VGe2O6 (space group C2/c), (001) facet, 7.8 Å film
functional: HSE06
magnetic moment: 0.1 μB per atom

FeCo4Pd4Pt (space group Pmm2)
functional: r2SCAN
magnetic moment: 1.3 μB per atom

FePd6Au5 (space group Cmmm)
functional: PBEsol
magnetic moment: 0.4 μB per atom

U2PN2 (space group P-3m1), (11-20) facet, 5.6 Å film
functional: PBEsol
magnetic moment: 0.5 μB per atom